DFT results

According to r2SCAN ΔSCF, As-site Te (TeAs) in cubic AlAs (charge +1, atom: As with 4 Al at 2.43 to 2.46 Å, 4.1 Å from the defect) (remark: such values missed their lab check; one k-point can split like atoms by about 0.3 eV) has a core-level As 3d binding-energy shift (relative to the perfect crystal) of 0.36 eV, an initial-state part of the As 3d shift (relative to the perfect crystal) of 0.35 eV and a final-state (screening) part of the As 3d shift (relative to the perfect crystal) of 0.01 eV.

According to r2SCAN ΔSCF on HSE06 geometries, an As atom (bonded to 1 Si at 2.41 Å, 1 Ga at 2.61 Å and 2 In at 2.67 to 2.73 Å; bonded to the added Si; 1.9 Å into the In0.5Ga0.5As from the interface) at a Ga dangling bond (backed by two As and one O) with Si in place of the Ga (charge +2; 0.9 Å into the In0.5Ga0.5As from the interface) in a stack of Al₂O₃-covered, cation-terminated In₀.₅Ga₀.₅As(001) (remark: atoms' shifts narrowly missed their lab check; one small model of the interface; the alloy is an ordered stand-in; includes a wider rearrangement of the stack; the defect has rebonded away from its first site) has a core-level As 3d binding-energy shift (relative to the same atom without the defect) of 0.94 eV.

At the PBEsol ΔSCF on r2SCAN geometries level, a complex of Ga-site Si and Ga-site Cu (SiGa–CuGa) in zinc-blende GaAs (charge -1, atom: As with 1 Cu at 2.37 Å, 1 Si at 2.37 Å and 2 Ga at 2.46 Å, 2.4 Å from the defect) (remark: such values missed their lab check; one k-point can split like atoms by about 0.3 eV) shows a core-level As 3d binding-energy shift (relative to the perfect crystal) of -0.27 eV.